DFT results

Compound	Space group	Theory	Remark	Highest phonon wavenumber at q = 0 (without LO–TO splitting) [1/cm]
H2HgNCl	Pmma	HSE06+D3	without LO-TO splitting	3404